Computed values

According to transition-state theory on r2SCAN+rVV10, MoCl5 adsorbed on a full inhibitor layer of bis(dimethylamino)dimethylsilane (bound by SiMe2(NMe2)2 → SiC4H12N* + C2H6N*; 1.3 per nm²) on bare W(110) (1.48 nm² cell) (remark: not checked against measurements; the adsorbed precursor is ionized, so this holds only at about one per cell; with estimated vibrations) has a Arrhenius activation energy of molecular desorption (400 °C) of 1.96 eV, a log10 of the prefactor of molecular desorption in s⁻¹ (400 °C) of 16.8, a log10 of the rate constant of molecular desorption in s⁻¹ (250 °C) of -2.1, a log10 of the rate constant of molecular desorption in s⁻¹ (400 °C) of 2.2 and a log10 of the rate constant of molecular desorption in s⁻¹ (550 °C) of 4.8.
At the r2SCAN+rVV10 level, Pca2_1 Hf0.5Zr0.5O2:(La,Sc) with 6.25% La and 6.25% Sc on the cation sublattice and 3.12% charge-compensating V_O on the O sublattice (zero stress, one Hf14Zr14La2Sc2O62 special quasirandom structure (SQS)) (remark: the polar phase is strongly distorted) shows a mean static permittivity (at fixed strain) of 25.7, a static permittivity along the long axis a (at fixed strain) of 21.6, a static permittivity along b (at fixed strain) of 26.2 and a static permittivity along the polar axis c (at fixed strain) of 29.4.
At the r2SCAN+rVV10 level, BMe3 adsorbed on bare Ir(111) (coverage 0.98 per nm², reacted: split into BC2H6 (on Ir) and CH3 (on Ir), 1 B-C bond opened) (remark: this method missed its lab check; other products may be lower) shows a reactive adsorption energy from the gas (negative if exothermic) of -0.97 eV.
According to ωB97X-D3(BJ), an intermediate complex in the ligand exchange ScCl3 + AlI3 → ScCl2I + AlClI2 in the gas phase (singlet, both breaking and forming bonds present) has an entropy at 298 K and 1 bar relative to the separated reactants of -159.5 J/(mol K) and a total Hirshfeld charge on the first reactant's atoms of -0.05 e.
According to B2GP-PLYP-D3(BJ)//ωB97X-D3(BJ), the polar dissociation of an isolated TiF4(NH3) molecule to TiF3(NH3)⁺ and F⁻ by electron impact (remark: not checked against measurements) has a thermochemical threshold energy at 0 K of 9.24 eV.
According to DFT (r2SCAN), substitutional Hf on the Al site (Hf_Al) in nickel monoaluminide (NiAl) (Pm-3m) (remark: not checked against measurements) has a solution energy (against bulk Hf and bulk Al) of 0.92 eV.
At the RPBE//r2SCAN+rVV10 level, the removal of one surface atom as SiF2(g) on H-terminated Si(100)-(2×1), one H per dimer atom, with 3.4 HF per nm² adsorbed (surface area of 1.18 nm² per cell) (remark: not checked against measurements; a rebuilt layer, which a real surface needn't reach; an upper bound) shows a removal energy (at the easiest site found, with any ligands taken from the surface) of 1.50 eV.
At the PBE0-D3(BJ) level, the gas-phase reaction B(hmds)3 → B(hmds)2 + hmds (hmds: bis(trimethylsilyl)amido) shows a B-N distance to the leaving ligand in the reactant of 1.474 Å, a total Wiberg-Mayer bond order to the leaving ligand of 1.08, a relaxed force constant of the bond that breaks of 398 N/m, a Bader charge on the leaving ligand in the reactant of -0.75 e and an electronic dissociation energy to unrelaxed fragments of 560 kJ/mol.
According to optB88-vdW//rev-vdW-DF2, CH3CH2OH* → CH3CH2O* + H* on Rh(111) already carrying 9.9 × 10¹⁴ CO/cm² (in-plane cell area 1.01 nm²) (remark: not checked against measurements) has a reaction energy (each species adsorbed separately) of 0.45 eV.
At the r2SCAN ΔSCF level, an O atom (neighbours Ga at 1.88 Å (which has 4 O), Zn at 1.94 Å (4 O), In at 2.09 Å (4 O), Zn at 2.44 Å (5 O); 3.27 Å from the defect) at interstitial H (charge -1; as H on metal; nearest metals In at 1.8 Å, In at 2.0 Å, Ga at 2.7 Å, Zn at 2.7 Å and Zn at 3.0 Å) in InGaZnO4 with an amorphous structure (remark: not checked against measurements; a learned potential made the glass; usually not the lowest form at this charge; includes a lasting rearrangement of the glass; without the cell's charged background, about 0.2 eV higher per unit of positive charge) shows a core-level O 1s binding-energy shift (relative to its element's mean in the defect-free film) of 0.21 eV.
At the a collision-limit estimate on PBE0-D3(BJ) level, the gas-phase reaction Ta(NEtMe)5 → Ta(NEtMe)4 + NEtMe (remark: not checked against measurements) shows a log10 of an upper bound on the high-pressure rate constant in s⁻¹ (200 °C) of -6.4, a log10 of an upper bound on the high-pressure rate constant in s⁻¹ (300 °C) of -1.5 and a log10 of an upper bound on the high-pressure rate constant in s⁻¹ (400 °C) of 1.9.
According to r2SCAN+rVV10, Sn(NMe2)4 adsorbed on bare Si0.5Ge0.5(100), with buckled dimers (p(2×2)) (molecular adsorption, coverage 0.82 nm⁻²) (remark: this method missed its lab check; one random arrangement of the alloy; at best metastable, as a reacted form is lower in r2SCAN+rVV10) has an adsorption energy (negative if bound) of -1.95 eV.